Calculated properties

crystal; space group; system; method; remark; result
intermetallic Pt3Cu2; P-3m1; -; r2SCAN meta-GGA; -; volume 14.0 Å³ per atom
intermetallic Zr3Pd2Al; P4/mmm; -; DFT (PBEsol); -; "elastic constant C33 202.6 GPa; elastic constant C44 80.03 GPa; Poisson's ratio (Hill average) 0.334; longitudinal speed of sound in a polycrystal 5.016 km/s; transverse speed of sound in a polycrystal 2.506 km/s; elastic Debye temperature 319.7 K"
KTaO3; Pm-3m; S substituting for O, 1 in 24; MACE-MPA-0 (machine-learned potential); -; substitution energy 4.49 eV
Ca4IrO6; R-3c; Zr substituting for Ca (6-fold site), 1 in 16; DFT (PBEsol); -; "net spin moment of the cell 1.999 μB; largest spin moment on one atom 0.450 μB"
molybdenum cobalt silicide (MoCo3Si5); P3m1; (11-20) facet, thickness t = 7.5 Å; r2SCAN+rVV10; -; density of states within about 0.2 eV of the Fermi level 0.455 states/eV per atom
intermetallic NiAg7Au4In4; P-43m; -; r2SCAN meta-GGA; doubtful: the cell and its end members may not have kept one structure; energy of mixing from Ni2AuIn and Ag2AuIn in the Fm-3m structure 16.89 meV/atom
Y3In4; R-3; -; r2SCAN meta-GGA; -; "lattice constant a 14.08 Å; lattice constant c 6.400 Å"
SnSi3; Pm; neutral Si vacancy (site 2 of 9), 24-atom cell; HSE06 hybrid DFT; -; density of states within about 0.4 eV of the Fermi level 0.151 states/eV per atom